[GGA-PBEsol] Ag2CaSiSSe3 (Cm, No. 8): volume = 24.4 Å³/atom
[r²SCAN] PbHg2ZnTe2S2 (Pmm2) (remark: doubtful: the gap is so narrow that the bands may be inverted): mean electron effective mass = 0.23 m_e
[GAM] CaRhSi (P4/nmm, No. 129): formation energy = -0.62 eV/atom
[HSE03] NbVAu2 (P4/mmm, No. 123), +1.5% biaxial strain parallel to (110): calculated band gap = 0.00 eV
[DFT-LDA] TaWVC3 (R3, No. 146): volume = 10.1 Å³/atom
[r²SCAN] dihafnium sulfide (P63/mmc, No. 194), +0.75% biaxial strain parallel to (0001): strain normal to the (0001) plane = -0.471 %
[MS0] ZrNb2Al (P4/mmm, No. 123) (remark: doubtful): mean Fermi velocity = 3.539 10⁵ m/s
[OFR2] Ti3ReAu2 (P4/mmm, No. 123): calculated band gap = 0.00 eV
[r²SCAN] SrV2PdO8 (P-3, No. 147): hole mass (harmonic mean over directions) = 3.023 m_e
[r²SCAN] V2Al (Fmmm): volume = 13.8 Å³/atom
[GGA-PBEsol] gallium orthoniobate (P21212, No. 18): formation energy = -2.33 eV/atom
[GGA-PBEsol] La3YO (Pm-3m, No. 221): lowest optical phonon at the zone centre (negative if imaginary) = 91.27 cm⁻¹
[HSE] LaScSbTe (R3m): formation energy = -1.46 eV/atom
[r2SCAN+SOC] Ti2WNbC4 (P4mm): density of states within about 0.2 eV of the Fermi level = 0.345 states/eV per atom
[GGA-PBEsol] NbSbP2O10 (P4mm, No. 99): elastic Debye temperature = 613.9 K
[PET-MAD-S 1.6 (machine-learned potential)] Sr4Li3AgAs4 (Imm2): elastic Debye temperature = 319.8 K
[r²SCAN] GaAl3BAs5 (R3m, No. 160), at the lattice parameters of InAl3BAs5: calculated smallest direct gap = 0.412 eV
[PET-OMat-S (machine-learned potential)] TiV4Mo3 (P4/mmm): formation energy = -0.07 eV/atom
[vdW-DF-C09] NaICl6 (R-3): volume = 25.2 Å³/atom
[MS2] ordered TlCd0.5Zn0.5F3 (P4/mmm, No. 123), pressurized to 4 GPa: calculated smallest direct gap = 3.954 eV
[rVV10] ordered SnSe0.75S1.25 (Cm, No. 8): volume = 24.9 Å³/atom
[HSE] La7In (Fm-3m), +3% uniaxial strain along [110]: volume = 35.6 Å³/atom
[PET-OMat-S (machine-learned potential)] NbV2Al (I4/mmm, No. 139): transverse speed of sound in a polycrystal = 2.776 km/s, elastic Debye temperature = 374.6 K
[SevenNet-l3i5 (machine-learned potential)] BaCuAs2 (Cmcm, No. 63): formation energy = -0.63 eV/atom
[GGA-PBEsol] Si2S3O (C2): mean electronic relative permittivity = 4.585, long-wavelength refractive index (mean over directions) = 2.141
[r²SCAN] Ge3As4 (I-43d), on the lattice of Zr3As4: lowest optical phonon at the zone centre (negative if imaginary) = 37.48 cm⁻¹
[r2SCAN+SOC] Ti2TaGe6 (C222, No. 21): volume = 15.8 Å³/atom
[PET-OMAD-S (machine-learned potential)] Cs2CoS2F (P-3m1, No. 164) (remark: without LO-TO splitting): highest zone-center phonon frequency = 326 cm-1
[LC-ωPBE] ordered AlP0.25As0.75 (R3m, No. 160): calculated band gap = 6.90 eV
[mBEEF] La2RuPd (P4/mmm) (remark: doubtful): mean Fermi velocity = 4.477 10⁵ m/s
[HSE] SrRhGa (P4/nmm, No. 129), -1.5% biaxial strain parallel to (001): volume = 24.0 Å³/atom
[r²SCAN] Mg2ZnC3N6 (C2/m, No. 12), pressurized to 16 GPa: lattice constant a = 5.310 Å, lattice constant b = 9.287 Å, lattice constant c = 4.655 Å, density = 3.473 g/cm³, mean distance to the nearest neighbour = 1.429 Å, shortest distance from N to its first shell of neighbours = 1.212 Å